Computed values

With DFT-r2SCAN, we obtain for substitutional fluorine on the oxygen site (4-fold site) in lithium oxide (LiO2) [P21/c] (1 of 32 replaced) an a of 4.718 Å, a lattice parameter b of 4.805 Å, a cell parameter along the c axis of 6.445 Å, an average distance from the dopant atom to the nearest neighboring atom of 1.805 Å and a relative change in volume per atom of 8.046 %.
With DFT-r2SCAN, we obtain for substitutional phosphorus on the sulfur site (site 1 of 2) in Zn3S2Se [P63mc] (1 of 16 replaced) an a of 3.862 Å, a cell parameter along the c axis of 19.15 Å, an average distance from the dopant site to its 4 nearest neighbors of 2.308 Å and a relative change in volume per atom of -0.004 %.
With DFT-r2SCAN, we obtain for substitutional mercury on the cadmium site (site 6 of 6) in cadmium sulfide (CdS) [Cm] (1 of 18 replaced) an a of 7.207 Å, a lattice parameter b of 4.161 Å, a cell parameter along the c axis of 20.49 Å, an average distance from the dopant site to its 4 nearest neighbors of 2.568 Å and a relative change in volume per atom of 0.155 %.
With r2SCAN+D3(BJ), we obtain for S substituting for O (2-fold site) in MgMoO4 [C2/c] (1 in 24) an a of 6.296 Å, a lattice parameter b of 13.00 Å, a cell parameter along the c axis of 4.842 Å, an average distance from the dopant atom to the nearest neighboring atom of 2.157 Å and a relative change in volume per atom of 8.177 %.